Calculated properties

Task: estimate the r²SCAN result for Ba2SrCaAu [P4/mmm].
Answer: ρλ figure of merit along the worst transport axis 40.9 ×10⁻¹⁶ Ω m²

Task: estimate the r²SCAN result for MoRuRhPt [Pmmm].
Answer: bulk modulus B0 305 GPa

Q: What does r²SCAN give for Pr7Ni3 [P63mc]?
A: The σ_abs/V for a small spherical nanoparticle in water at λ = 400–700 nm is 16 μm²/μm³ and the σ_abs/V for a small spherical nanoparticle in water at λ = 700–1350 nm is 4.6 μm²/μm³.

Task: estimate the HSE result for NiTeSe [P3m1].
Answer: calculated Eg 0.00 eV

Task: estimate the r2SCAN+rVV10 result for C17H16AgClN2 [P-1].
Answer: mean net atomic charge of Ag from Bader analysis 0.43 e, mean net atomic charge of C from Bader analysis 0.10 e, mean net atomic charge of N from Bader analysis -1.33 e, mean net atomic charge of H from Bader analysis 0.07 e and mean net atomic charge of Cl from Bader analysis -0.66 e

Q: What does r²SCAN give for La2Ni4AlSn3 [P-4m2]?
A: The electric field gradient (EFG) Vzz at lanthanum nuclei is 4.23 ×10²¹ V/m², the quadrupole asymmetry parameter for lanthanum is 0.48, the La quadrupolar coupling constant CQ (absolute value) is 21.1 MHz, the frequency of the uppermost La NQR line is 4.41 MHz, the electric field gradient (EFG) Vzz at aluminum nuclei is -1.26 ×10²¹ V/m² and the quadrupole asymmetry parameter for aluminum is 0.00.

Task: estimate the r²SCAN result for HoAgS2 [P43212].
Answer: electron DOS mass mde 0.66 m_0, conduction band effective density of states Nc at 300 K 1.3e+19 cm^-3, ΔE to next CB 0.00 eV, effective mass of holes 1.2 m_0, density-of-states mass md* for holes 2.9 m_0 and valence band effective density of states Nv at 300 K 1.2e+20 cm^-3

Q: What does HSE give for Sr2NpSe4 [Pbam]?
A: The calculated Eg is 2.20 eV.

Task: estimate the r²SCAN result for Fe3Ni7 [C2/m].
Answer: ΔHf -0.11 eV per atom

Q: What does r²SCAN give for BaRh2Sn2 [P4/nmm]?
A: The volume is 23.3 Å³ per atom.

Q: What does HSE give for K4BaSi3O9 [Ama2]?
A: The calculated Eg is 6.04 eV.

Task: estimate the r²SCAN result for W6Mo5Cr [P-1].
Answer: W 5d partial density of states at the Fermi level per eV per W atom 0.35, Mo 4d partial density of states at the Fermi level per eV per Mo atom 0.43 and Cr 3d partial density of states at the Fermi level per eV per Cr atom 0.88